amorphous InGaZnO4 (cooled at 3 K/ps), In atom (bonded to 6 O at 2.09 to 2.25 Å), defect-free, quenched sample 1
functional: r2SCAN meta-GGA
remark: such values missed their lab check, which had only other elements; a learned potential made the glass
¹¹⁵In C_Q: 191 MHz
EFG asymmetry parameter η: 0.36

gaseous InH(OiPr)⁺, singlet, cation of: hydrido(isopropoxo)indium
functional: ωB97X-D3(BJ)
q_Hirshfeld(In): 0.98 e
q_Hirshfeld(terminal H on central In): 0.00 e
OiPr Hirshfeld charge: 0.02 e